First-principles data

We ran HSEsol on Sr2Pt4Si3 (space group I-4m2, no. 119) and found that its calculated band gap is 0.00 eV.

We ran r2SCAN on Zr3Co2PdAl3 (space group P-62m) and found that its calculated band gap is 0.00 eV.

We ran PBEsol on the (100) surface of ScHfCu (space group P4/nmm) (6.3 Å film) and found that its calculated band gap is 0.00 eV.

We ran HISS on HfTiCu (space group P4/nmm, no. 129) and found that its calculated band gap is 0.00 eV.

When SrCa2Au (space group P4mm) is calculated with HSE12s+SOC, the calculated band gap is 0.00 eV.

When a (10-10) film of Sr6RhSb2 (about 8 Å thick (on the ordered crystal's own axes), with Ca for the outermost Sr) is calculated with HSE06, the calculated band gap is 0.00 eV.

We ran HSEsol on the (010) surface of BaVS3 (space group Cmc21) (17.1 Å film) and found that its calculated band gap is 0.00 eV.

We ran HSE03 on IrPt6Ag (space group P4/mmm) and found that its calculated band gap is 0.00 eV.

We ran HSE06+D3 on an atomically thin sheet of YAsS4 (space group P-1, no. 2) (2 layers) and found that its calculated band gap is 2.67 eV.

When Ru3GeSi2(110) (space group P4/mmm, no. 123) (6.2 Å film) is calculated with HSE06, the calculated band gap is 0.00 eV.

We ran LDA on Ta4SeS11 (space group Pm, no. 6) and found that its calculated band gap is 0.00 eV.

We ran HSE06 on RuPdGa2 (space group P4/mmm, no. 123) and found that its calculated band gap is 0.00 eV.

We ran r2SCAN on a thin (110)-oriented layer of W2PtPd3 (about 9 Å thick (on the ordered crystal's own axes), with Cu for the outermost Pd) and found that its calculated band gap is 0.00 eV.

We ran HSE06 on Rb5Au3O2(100) (space group Pbam, no. 55) (14.6 Å film) and found that its calculated band gap is 1.65 eV.

We ran HSE06 on HfTiMoC2N (space group Imm2, no. 44) and found that its calculated band gap is 0.00 eV.

We ran r2SCAN on Ba2Ga2O5 (space group C2/m, no. 12) and found that its calculated band gap is 3.46 eV.

We ran LDA on ScAuAgGa (space group F-43m, no. 216) and found that its calculated band gap is 0.00 eV.

We ran HSE06 on U2SbN2 (space group P-3m1) and found that its calculated band gap is 0.00 eV.

When Na3SmBr6 (space group R-3) is calculated with HSE06 (remark: doubtful), the calculated band gap is 2.65 eV.

When Rb3NbSe3Te (space group Cmc21) is calculated with sX-LDA, the calculated band gap is 2.06 eV.

We ran r2SCAN on ZnInGa (space group P4/nmm, no. 129) and found that its calculated band gap is 0.00 eV.

When V5Mo3(110) (space group P4/mmm, no. 123) (6.4 Å film) is calculated with HSE06, the calculated band gap is 0.00 eV.

We ran HSEsol on Mg4Pt2Ag(0001) (space group R-3m, no. 166) (14.2 Å film) and found that its calculated band gap is 0.00 eV.

When Hf2VS6 (space group R-3, no. 148) is calculated with HISS (remark: doubtful: the run may have ended in a false, metastable or unconverged electronic or spin state), the calculated band gap is 0.00 eV.